Calculated properties

We ran HSE12 on monoclinic C3 Ge1 Si1 [Cm] (remark: doubtful: the cell and its end members may not have kept one structure) and found that its alloy formation enthalpy from the C2/m parent compounds Si2C3 and Ge2C3 is 5.399 meV/atom.